Calculated properties

Sc4CSeS2 (Cmmm) by HSE06 -> theoretical electronic band gap 0.00 eV
monoclinic Nb12O29, (100)-plane biaxial strain: -0.8% by LDA -> theoretical electronic band gap 0.00 eV
NaCl-type NpN by HSE06 -> theoretical electronic band gap 0.00 eV [measured: band gap = 0 eV (NaCl type, metallic, no gap)]
C8H12 (C2/c), at a pressure of 2 GPa by TASK -> theoretical electronic band gap 7.42 eV